{"compound": "In2AlNP2 (11-20)", "space_group": "P3m1", "system": "thickness t = 3.8 Å", "method": "RPBE", "remark": "doubtful: it includes the strain energy of another functional's geometry", "surface energy [J m⁻²]": 0.40}
{"compound": "TiO2-II (010)", "system": "thickness t = 11.0 Å", "method": "PBEsol", "average nearest-neighbor distance ⟨dNN⟩ [angstrom]": 1.842, "film thickness measured between the outermost atomic centers [angstrom]": 9.790, "closest atom–atom distance [angstrom]": 1.797}
{"compound": "ZrSnGeSiO8", "space_group": "Pm", "method": "SevenNet-0 (machine-learned potential)", "Hill shear modulus [GPa]": 99.08, "Young's modulus (Voigt–Reuss–Hill average) [GPa]": 257.2, "highest zone-center phonon frequency of the computed cell [cm^-1]": 836.6, "Poisson's ratio (Voigt–Reuss–Hill average)": 0.298, "aggregate compressional wave velocity VP [km s⁻¹]": 7.842, "polycrystalline transverse sound velocity [km s⁻¹]": 4.208}
{"compound": "tetragonal ZrAl3 (100)", "system": "thickness t = 4.0 Å", "method": "PBEsol", "surface energy [J m⁻²]": 1.87}